Simulation summary

At the r2SCAN+U level, beta-FeMoO4 shows a magnetic moment per atom of 0.00 μB per atom.
At the DFT-PBE level, rock-salt TlI shows a magnetic moment per atom of 0.00 μB per atom.
At the DFT-r2SCAN level, quadruple perovskite CeCu3Mn4O12 shows a magnetic moment per atom of 0.55 μB per atom.
According to r2SCAN+D4, trigonal Mo4As2Se11 [P3] has a magnetic moment per atom of 0.00 μB per atom.